crystal, symmetry, case, method, result
ordered CdS0.8Se0.2, #160, -, DFT-r2SCAN, harmonic mean of the directional hole effective masses 0.398 mₑ
Ba3Sc2Bi4, #12, "+1.5% (100) biaxial strain, out-of-plane dimension fixed", WC, harmonic mean of the directional hole effective masses 0.497 mₑ
NiPt3O8, #164, under biaxial strain of +0.75% in the (0001) plane, DFT-r2SCAN, harmonic mean of the directional hole effective masses 2.402 mₑ
Sc2SeTe2, #160, under biaxial strain of +2.4% in the (0001) plane, rev-vdW-DF2, "harmonic mean of the directional hole effective masses 0.571 mₑ; ΔE vs. the undeformed cell 8.628 meV atom⁻¹; average in-plane normal stress (+ tensile, − compressive) 2.080 GPa"